DFT results

- orthorhombic AlGaZnSc (#47): DFT-LDA density of states within about 0.2 eV of the Fermi energy 0.296 states/eV per atom, average electron speed at the Fermi level 7.547 10⁵ m/s
- tetragonal FeLiBr4 (#82), fixed LiFeCl4 cell: DFT (PBEsol) (remark: without LO-TO splitting) highest Γ-point phonon frequency 336 cm-1